Simulation summary

Sc<sub>2</sub>SeTe<sub>2</sub> [R-3m, No. 166] by rev-vdW-DF2 (remark: doubtful) -> D(E) averaged from about 0.2 eV below to about 0.2 eV above E<sub>F</sub> 0.080 states/eV per atom
V<sub>2</sub>OTeI<sub>2</sub> [P4mm, No. 99], at 2 GPa by MS2 -> D(E) averaged from about 0.2 eV below to about 0.2 eV above E<sub>F</sub> 0.728 states/eV per atom
Co [Fd-3m] by GGA-PBE -> D(E) averaged from about 0.2 eV below to about 0.2 eV above E<sub>F</sub> 1.157 states/eV per atom, spin polarisation near the Fermi level -74.82 %, maximum atom-resolved spin moment 1.811 μ_B, E − E<sub>hcp</sub> 194.9 meV atom⁻¹; vs experiment: Co (phase not stated): ordered moment 1.71 μB (for Co, net of 3d and 4s parts, neutron diffraction)
GeGa<sub>2</sub>Te<sub>4</sub> [R-3m, No. 166], +2.4% biaxial strain in the (0001) plane by r²SCAN+rVV10 -> D(E) averaged from about 0.2 eV below to about 0.2 eV above E<sub>F</sub> 0.400 states/eV per atom
GaAg<sub>6</sub>Sb [Pmm2, No. 25] by r²SCAN -> D(E) averaged from about 0.2 eV below to about 0.2 eV above E<sub>F</sub> 0.268 states/eV per atom
Be2Si [Fm-3m] by RPBE+D3 -> D(E) averaged from about 0.2 eV below to about 0.2 eV above E<sub>F</sub> 0.138 states/eV per atom
WReO6 [P4/mmm], +3% biaxial strain in the (110) plane, other dimensions held by WC -> D(E) averaged from about 0.2 eV below to about 0.2 eV above E<sub>F</sub> 0.176 states/eV per atom, strain energy E<sub>s</sub> 41.86 meV atom⁻¹, average in-plane stress (σ<sub>xx</sub> + σ<sub>yy</sub>)/2 (tensile > 0) 15.22 GPa
Ru<sub>9</sub>Mo [P-6m2, No. 187], -0.5% biaxial strain in the (0001) plane by GGA-PBE -> D(E) averaged from about 0.2 eV below to about 0.2 eV above E<sub>F</sub> 0.855 states/eV per atom
SiSn [Pm-3m, No. 221] by GGA-PBE (remark: doubtful) -> D(E) averaged from about 0.2 eV below to about 0.2 eV above E<sub>F</sub> 0.551 states/eV per atom
AlIn<sub>3</sub>P<sub>3</sub>Sb [Amm2, No. 38] by GGA-PBE -> D(E) averaged from about 0.2 eV below to about 0.2 eV above E<sub>F</sub> 0.429 states/eV per atom
β-AlPt by DFT-LDA -> D(E) averaged from about 0.2 eV below to about 0.2 eV above E<sub>F</sub> 0.325 states/eV per atom, average band velocity magnitude at E<sub>F</sub> 10.29 10⁵ m/s
Sn<sub>2</sub>CoAgNi<sub>4</sub> [R3m, No. 160] by GGA-PBEsol -> D(E) averaged from about 0.2 eV below to about 0.2 eV above E<sub>F</sub> 0.950 states/eV per atom, spin polarisation near the Fermi level -30.98 %, maximum atom-resolved spin moment 0.752 μ_B